Computed values

At the RPBE level, Mn on the Si site at the Σ11 (113)[1-10] symmetric tilt grain boundary in fluorite NiSi2 (one solute atom per 0.72 nm²) (remark: not checked against measurements) shows a min E_seg vs. substitutional solute in bulk NiSi2 (E_seg < 0: segregation favored) of -0.51 eV.